1. Ru$_2$OBr$_2$Cl$_4$(201) slab (C2/m, no. 12): r2SCAN+rVV10 specific surface energy 0.2 J/m2
2. CdBeSe2 (Pna21), (110) surface: r2SCAN meta-GGA specific surface energy 0.4 J/m2
3. Mn6PtSi (P-6m2), (0001) surface: r2SCAN meta-GGA specific surface energy 1.5 J/m2
4. Mn$_3$PdF$_8$(112) slab (Cmmm, no. 65): r2SCAN+U specific surface energy 0.6 J/m2
5. KFeO$_2$(110) slab (Cc, no. 9): r2SCAN meta-GGA specific surface energy 0.6 J/m2
6. CrH$_2$(213) slab (I4/mmm, no. 139): r2SCAN meta-GGA specific surface energy 0.9 J/m2
7. Fe$_2$Co$_4$AlGe(011) slab (Amm2, no. 38): r2SCAN meta-GGA specific surface energy 2.1 J/m2
8. Mo$_6$Co$_5$Si$_7$(111) slab (Cmcm, no. 63), NM calculation: r2SCAN meta-GGA specific surface energy 2.5 J/m2